An O atom (bonded to 1 In and 2 Ga; 3.76 Å from the defect) at interstitial H (charge -1; as a hydroxyl; nearest metals Ga at 2.7 Å, In at 2.7 Å, In at 2.8 Å, In at 2.9 Å and In at 3.1 Å) in amorphous In-Ga-Zn oxide (In:Ga:Zn = 2:2:1) was studied in r2SCAN (remark: such values missed their lab check; a learned potential made the glass; metals trap two of the electrons, and in HSE06 such forms are almost never as stable as charge +1), where its ¹⁷O C_Q equals 4.55 MHz and its asymmetry η$_Q$ of the quadrupole coupling tensor equals 0.23.
An O atom (bonded to 2 In and 1 Ga; 3.14 Å from the defect) at an O vacancy holding one H (charge -1; as H on metal; the missing O was bonded to 2 Ga and 1 Zn; nearest metals Ga at 1.7 Å, Ga at 1.9 Å, Zn at 2.4 Å, Ga at 2.6 Å and Ga at 3.7 Å) in amorphous In-Ga-Zn oxide (In:Ga:Zn = 2:1:1) was studied in r2SCAN (remark: such values missed their lab check; a learned potential made the glass; the structure isn't a minimum in HSE06; metals trap two of the electrons, and in HSE06 such forms are almost never as stable as charge +1), where its ¹⁷O C_Q equals 4.67 MHz and its asymmetry η$_Q$ of the quadrupole coupling tensor equals 0.58.